Computed values

compound; space group; theory; calculated band-gap energy [eV]
Na-Ba-Cd compound NaBaCd4; #186; r²SCAN; 0.00